Q: What does DFT (LDA) give for SrHfO3 perovskite (1 Sc replacing Hf, 1 H interstitial, 8-f.u. cell) (most favorable arrangement found, cell and ions relaxed, space group P1, referred to pseudo-cubic axes a ≤ b ≤ c) (remark: the same calculation in r2SCAN+rVV10 missed its lab check)?
A: The ω_soft (E ∥ c) is 212 cm⁻¹.